Ir₂NbTiY (I4̄m2), gold incorporated on the iridium sublattice, site fraction 1/10 by hybrid DFT (HSE06) (remark: doubtful: it includes the strain energy of another functional's geometry) => substitution energy E_sub 1.7 eV